Al₃MgGeN₅ in No. 4 / r2SCAN meta-GGA / formation energy: -1.26 eV per atom
samarium chromium cobalt silicide (Sm₂CrCo₃Si₄) in No. 115 / r2SCAN meta-GGA / formation energy: -0.66 eV per atom
Cu2FeRh3O7 in R3m / r2SCAN+U / formation energy: -1.03 eV per atom
Cu4BeO5 in I-4m2 / r2SCAN+U / formation energy: -1.24 eV per atom
ZrGe2N4 in Pm / r2SCAN meta-GGA / formation energy: -0.65 eV per atom
RuSF₂ in No. 11 / r2SCAN+rVV10 / formation energy: -1.33 eV per atom
PdFeSbO₅ in No. 2 / r2SCAN+U+rVV10 / formation energy: -1.38 eV per atom
aluminum molybdenum oxide (AlMoO₃) in No. 11 / r2SCAN+U / formation energy: -2.57 eV per atom
LiSi₂N₃ in No. 44 / r2SCAN meta-GGA / formation energy: -1.26 eV per atom
titanium vanadium silicide (TiV₂Si) in No. 131 / DFT (PBEsol) / formation energy: -0.46 eV per atom
VCu2Zn in P4/mmm / r2SCAN meta-GGA / formation energy: -0.06 eV per atom
Ti2Se5 in P1 / r2SCAN+rVV10 / formation energy: -1.10 eV per atom
ZrCoPd2 in P4/mmm / r2SCAN meta-GGA / formation energy: -0.49 eV per atom
magnesium boride (Mg₅B₂) in No. 15 / r2SCAN meta-GGA / formation energy: 0.23 eV per atom
HgAs₂S₄ in No. 14 / r2SCAN meta-GGA / formation energy: -0.17 eV per atom
ZnSbCl₇ in No. 12 / r2SCAN+rVV10 / formation energy: -1.03 eV per atom